{"formula": "gaseous Ir(Me-amd)(cod)", "case": "name: (1,5-cyclooctadiene)(N,N'-dimethylacetamidinato)iridium", "xc": "binary-encounter-Bethe (BEB) theory on G0W0 levels//ωB97X-D3(BJ)", "remark": "not checked against measurements", "electron-impact ionization rate constant (Maxwellian EEDF, Te = 2 eV) [m³/s]": 3.2e-15, "electron-impact ionization rate constant (Maxwellian EEDF, Te = 3 eV) [m³/s]": 1.7e-14, "electron-impact ionization rate constant (Maxwellian EEDF, Te = 5 eV) [m³/s]": 8.7e-14, "electron-impact ionization rate constant (Maxwellian EEDF, Te = 10 eV) [m³/s]": 3.8e-13}
{"formula": "magnesium aluminium oxide spinel", "case": "Pt interstitial", "xc": "r2SCAN", "Bader charge on Pt for defect charge state q = +2 [e]": 0.74, "Bader charge on Pt for defect charge state q = +1 [e]": 0.17, "Bader charge on Pt for defect charge state q = 0 [e]": -0.39}